Computed values

## Ca4ZrN4 (P-1, no. 2)
diffusion Monte Carlo on cohesion (with LDA's fixed nodes) results
E_coh (DMC): 4.88 eV/atom

## Sr2MgTeO6 (C2/m, no. 12)
diffusion Monte Carlo on cohesion (with LDA's fixed nodes) results
E_coh (DMC): 4.78 eV/atom

## MgBeSi2Sb4 (I-4, no. 82)
diffusion Monte Carlo on cohesion (with LDA's fixed nodes) results
E_coh (DMC): 3.13 eV/atom

## chalcopyrite lithium aluminum telluride
diffusion Monte Carlo on cohesion (with LDA's fixed nodes) results
E_coh (DMC): 3.42 eV/atom

## AlSiCN (P3m1, no. 156)
diffusion Monte Carlo on cohesion (with LDA's fixed nodes) results
E_coh (DMC): 6.13 eV/atom

## SbAs3Te6 (P2_1/m, no. 11)
diffusion Monte Carlo on cohesion (with LDA's fixed nodes) results
E_coh (DMC): 2.509 eV/atom

## zabuyelite (Li2CO3) (C2/c)
diffusion Monte Carlo on cohesion (with LDA's fixed nodes) results
E_coh (DMC): 5.23 eV/atom

## Ba3Sr4O7 (R-3m, no. 166)
diffusion Monte Carlo on cohesion (with LDA's fixed nodes) results
E_coh (DMC): 5.19 eV/atom